First-principles data

## isolated neutral O–Nb diatomic system, lowest electronic state found, the interaction energy over the bare nuclei's repulsion
scalar-relativistic r2SCAN results
remark: not checked against measurements
Coulomb screening factor for atoms 1 Å apart: 0.00727
Coulomb screening factor for atoms 1.1 Å apart: 0.00386
Coulomb screening factor for atoms 1.2 Å apart: 0.00150
Coulomb screening factor for atoms 1.3 Å apart: -0.000156
Coulomb screening factor for atoms 1.4 Å apart: -0.00131